Simulation summary

Compound; Space group; Case; Functional; Volume [A^3/atom]
Zr5Tl; P-62m; -; DFT-PBEsol; 22.3
Ga2In2As3Sb; P3m1, no. 156; -; DFT-r2SCAN; 27.2
CdZnSnSe4; I-4, no. 82; -; DFT-HSE06; 27.7
AuGeSb; F-43m, no. 216; -; MS2; 22.7
Pt2PdNiSi4; Pm; -; DFT-r2SCAN; 14.3
Os4Au5; I4/mmm; -; DFT-r2SCAN; 16.0
Ta2Mo4C3; C2/m, no. 12; -1.6% biaxial strain in the (001) plane; DFT-PBEsol; 12.5
Sn8GePb7; P-4, no. 81; -; DFT-r2SCAN; 37.4
C6H4Br2O2S; Pc, no. 7; +1% biaxial strain in the (001) plane; r2SCAN+D3(BJ); 13.7
Mg3Y3Au2Cu; P-62m, no. 189; -2.4% biaxial strain in the (11-20) plane; DFT-PBEsol; 21.1
Ga2AlP2As; I4/mmm; -; DFT-r2SCAN; 17.2
Ga2PSb; Pmc21, no. 26; -; DFT-r2SCAN; 24.2